crystal & system & theory & remark & IAO partial charge on C in the ground state [e] \\
\hline
nitrided SiO2 on the polar faces of 4H-SiC & C atom (bonded to 1 H at 1.09 Å, 1 C at 1.70 Å and 2 Si at 1.85 Å; 4.1 Å from the defect's centre; 0.1 Å into the amorphous SiO2 from the interface at the Si face (0001) of 4H-SiC) at an O vacancy with added 2 H (charge +2; 1.3 Å into the amorphous SiO2 from the interface at the Si face (0001) of 4H-SiC) in a stack & HSE06 & one small model of the interface & -0.63 \\